First-principles data

HSE06 (relaxed in HSE06) gives H_i defect in amorphous In-Zn oxide, cation ratio In:Zn = 1:5 (site-averaged value) (remark: a learned potential made the glass; not checked against measurements; some of its traps are shallow in r2SCAN, and may ionise in a larger cell) an energy as a hydroxyl beside two trapped electrons less that as a hydride (charge -1) of -0.17 eV. HISS predicts that interstitial H in amorphous In-Si oxide (In:Si = 14:1) (mean over sites) (remark: a learned potential made the glass; not checked against measurements; some of its traps are shallow in r2SCAN, and may ionise in a larger cell) has an energy as a hydroxyl beside two trapped electrons less that as a hydride (charge -1) of -0.31 eV. HISS predicts that H_i defect in amorphous In-Ge oxide, cation ratio In:Ge = 5:1 (site-averaged value) (remark: a learned potential made the glass; not checked against measurements; some of its traps are shallow in r2SCAN, and may ionise in a larger cell) has an energy as a hydroxyl beside two trapped electrons less that as a hydride (charge -1) of -0.61 eV.